First-principles data

WVS2Se2 (P3m1), (0001) biaxial strain, ε = +1% by PBE+D3(BJ) => lattice parameter along the a axis 3.248 Å, c-axis length 12.18 Å, density ρ 6.817 g cm⁻³, average nearest-neighbour interatomic distance 2.427 Å, min. W–1NN distance 2.416 Å, d$_{max}$ from W to its first coordination shell 2.538 Å
tetragonal ZrNbSi$_2$O$_8$ (I$\bar{4}$m2, tetragonal) by PBEsol => lattice parameter along the a axis 6.593 Å, c-axis length 5.924 Å, density ρ 4.749 g cm⁻³, average nearest-neighbour interatomic distance 1.714 Å
orthorhombic MgSiSb$_2$ (Pna2$_1$, orthorhombic) by PBE => lattice parameter along the a axis 7.564 Å, length of lattice vector b 9.034 Å, c-axis length 7.275 Å, density ρ 3.953 g cm⁻³, average nearest-neighbour interatomic distance 2.657 Å, minimum distance from Mg to any other atom 2.819 Å
defect chalcopyrite CdGa2S4 (I-4) by PBEsol => lattice parameter along the a axis 5.517 Å, c-axis length 10.18 Å, density ρ 4.073 g cm⁻³, average nearest-neighbour interatomic distance 2.319 Å [lab value: a = 5.577, c = 10.08 Å (thiogallate), density = 4.03 g/cm³ (defect chalcopyrite)]
tetragonal NbHf$_2$CN$_2$ (I4mm, tetragonal) by PBEsol => lattice parameter along the a axis 3.171 Å, c-axis length 13.51 Å, density ρ 11.98 g cm⁻³, average nearest-neighbour interatomic distance 2.217 Å
Ba2Hf2Se3Te3 (P-6m2), at 2 GPa by PBE => lattice parameter along the a axis 7.420 Å, c-axis length 6.411 Å, density ρ 6.798 g cm⁻³, average nearest-neighbour interatomic distance 2.932 Å, mean bond length between the Hf site and its 7 nearest neighbours 2.804 Å
rhombohedral ordered AlAs$_{0.5}$Sb$_{0.5}$ (R3m, rhombohedral), -1.5% uniaxial strain parallel to [0001] by PBEsol => lattice parameter along the a axis 4.203 Å, c-axis length 20.26 Å, density ρ 4.028 g cm⁻³, average nearest-neighbour interatomic distance 2.509 Å, min. As–1NN distance 2.449 Å, d$_{max}$ from As to its first coordination shell 2.526 Å
orthorhombic Zr$_3$GeO$_8$ (Pmmm, orthorhombic), +2% uniaxial strain parallel to [010] by r2SCAN => lattice parameter along the a axis 3.150 Å, length of lattice vector b 6.849 Å, c-axis length 6.817 Å, density ρ 5.356 g cm⁻³, average nearest-neighbour interatomic distance 2.036 Å, min. Zr–1NN distance 2.065 Å